Task: estimate the HSE06-D3(BJ)//r2SCAN+rVV10 result for WF6 adsorbed on a full inhibitor layer of (dimethylamino)trimethylsilane (bound by SiMe3(NMe2) + H* → SiC3H9* + C2H7N; 2.8 per nm²) on a-SiO₂ (4.1 OH/nm²) (cell footprint 1.45 nm²) (remark: not checked against measurements; one patch of a glass that a learned potential made; the slab has a lower form).
Answer: molecular adsorption energy (negative if bound) -0.39 eV

Q: What does optB88-vdW//r2SCAN+rVV10 give for tricarbonyl(trimethylenemethane)ruthenium adsorbed on a full inhibitor layer of acetylacetone (enol) (bound by Hacac → C5H7O2* + ½ H2; 2.5 per nm²), less one molecule per cell, on clean (0001) surface of ruthenium (cell footprint 1.57 nm²) (remark: not checked against measurements; it binds more strongly between the inhibitors)?
A: The molecular adsorption energy (negative if bound) is -0.85 eV.

Task: estimate the optB88-vdW//r2SCAN+rVV10 result for bis(cyclopentadienyl)dimethylhafnium adsorbed on a full inhibitor layer of aniline (bound by aniline → C6H6N* + ½ H2; 2.0 per nm²) on clean (110) surface of tungsten (cell footprint 1.48 nm²) (remark: not checked against measurements).
Answer: molecular adsorption energy (negative if bound) -1.02 eV

Task: estimate the HSE06-D3(BJ)//r2SCAN+rVV10 result for (cyclopentadienyl)tris(dimethylamido)zirconium adsorbed on amorphous HfO2 with 6.7 OH per nm² (1.19 nm² cell) (remark: not checked against measurements; includes a rearrangement of the surface; one patch of a glass that a learned potential made).
Answer: molecular adsorption energy (negative if bound) -1.75 eV

Q: What does optB88-vdW//r2SCAN+rVV10 give for MoCl5 adsorbed on a full inhibitor layer of 1,2,4-triazole (bound by triazole + NH2* → C2H2N3* + NH3; 3.4 per nm²), less one molecule per cell, on a-Si₃N₄ with 4.3 NH₂/nm² and 4.3 NH/nm² (cell footprint 1.16 nm²) (remark: not checked against measurements; one patch of a glass that a learned potential made; the slab has a lower form)?
A: The molecular adsorption energy (negative if bound) is -1.66 eV.